When LaHBrI in R3m (external pressure of 0.5 GPa) is calculated with rVV10 (remark: without LO-TO splitting), the ω_max(Γ) is 947 cm⁻¹.